| compound | symmetry | case | lab value | method | remark | ionisation energy [eV] |
|---|---|---|---|---|---|---|
| C1 Ge2 Si1 | P3m1 | (11-20) surface plane, d_slab = 8.8 Å | - | GGA-PBEsol | - | 4.52 |
| rutile germanium dioxide | - | (100) surface plane, d_slab = 4.4 Å | - | GGA-PBE | - | 8.65 |
| Hf1 S4 Sn1 | Imma | (110) surface plane, d_slab = 5.1 Å | - | GGA-PBE | - | 5.98 |
| As1 Ga5 P4 | Imm2 | (100) surface plane, d_slab = 3.9 Å | - | GGA-PBE | - | 5.52 |
| KNaTe | Pnma | (001) surface, 9.4 Å film | - | HSE06@PBE | - | 3.99 |
| β-germanium nitride | - | (0001) surface plane, d_slab = 7.8 Å | - | r²SCAN | - | 6.16 |
| rock-salt BaTe | Fm-3m | (110) surface, 4.9 Å film | BaTe (cubic, Fm-3m): ionisation energy = 4.8 eV (298 K, photoelectric threshold) | GGA-PBE | - | 4.11 |
| Ge3 Sn1 | R3m | (11-20) surface plane, H-terminated 6.3 Å slab | - | GGA-PBEsol | - | 4.60 |
| AuBr | P42/ncm | sheet, 2 layers | - | revTPSS | - | 5.29 |
| Cd1 Hg1 S1 Te1 | R3m | (11-20) surface plane, d_slab = 4.4 Å | - | r²SCAN | - | 5.68 |
| Ge1 Sb2 Se1 Te3 | R3m | sheet, 2 ML | - | r²SCAN | doubtful | 4.79 |
| wurtzite aluminum nitride | P63mc | (10-10) surface plane, d_slab = 8.1 Å | AlN (P63mc): ionisation energy = 9.5 eV (air-exposed epitaxial film, unchanged after sputter and anneal, synchrotron ARUPS) | PBE0@PBE | - | 6.92 |
| HfTiO4 (hafnium titanate) | I41md | (110) surface plane, d_slab = 7.1 Å | - | PW91 | - | 7.69 |
| CaMgSi | Pnma | (010) surface, 8.8 Å film | - | revPBE+D3(BJ) | - | 3.43 |
| baddeleyite-type NbNO | P21/c | (001) surface plane, d_slab = 10.3 Å | - | LDA | - | 6.96 |
| K1 S2 Sb1 | C2/c | (001) surface plane, d_slab = 8.8 Å | - | LAK | - | 4.78 |
| Al3 In1 N4 | Cm | (010) surface plane, d_slab = 8.0 Å | - | HSE03 | - | 6.02 |
| Ge1 O4 Si1 | Cmmm | (010) surface plane, d_slab = 6.1 Å | - | GGA-PBE | - | 8.24 |
| monoclinic HfO2 | P21/c | (001) surface, 10.3 Å film | - | LDA | - | 7.44 |
| Ga2 Si1 Te1 | P3m1 | (11-20) surface plane, d_slab = 6.2 Å | - | GGA-PBE | - | 4.99 |
| monoclinic silver carbonate | - | (001) surface plane, d_slab = 10.0 Å | - | GGA-PBE | - | 6.06 |
| KBrF6 (potassium hexafluorobromate) | R-3 | (11-20) surface plane, d_slab = 7.6 Å | - | GGA-PBEsol | - | 8.61 |
| Mo1 Se4 W1 | Pmmn | sheet, 3 ML | - | r²SCAN+D3(BJ)-ATM | - | 5.19 |
| marcasite-type ruthenium diantimonide | Pnnm | (010) surface plane, d_slab = 16.7 Å | - | HSEsol | doubtful: the step to a band edge, which was taken from another method's bands, may not hold here | 5.05 |
| Al2 As1 Ga3 P4 | R3m | (11-20) surface plane, d_slab = 7.9 Å | - | GGA-PBE | - | 5.45 |
| Cd2 Hg1 S2 Te1 | P3m1 | (11-20) surface plane, d_slab = 8.6 Å | - | GGA-PBEsol | - | 5.54 |
| Ga1 In1 Mg1 O4 | R3m | (11-20) surface plane, d_slab = 8.4 Å | - | PBE0 | - | 7.32 |
| Ge3 O4 Sn1 | - | sheet | - | r²SCAN | doubtful | 5.65 |
| PbSb2O6 (lead metaantimonate) | P-31m | (11-20) surface plane, d_slab = 8.1 Å | - | GGA-PBE | - | 7.20 |
| Al3 Ga2 P5 | Cm | (010) surface plane, d_slab = 3.9 Å | - | GGA-PBEsol | - | 5.86 |
| rhombohedral bismuth selenide | - | sheet, 1 monolayer | - | LDA | - | 6.14 |
| BaTa2O6 (barium metatantalate) | Pbam | (100) surface plane, d_slab = 6.1 Å | - | HSE06@PBE | - | 6.86 |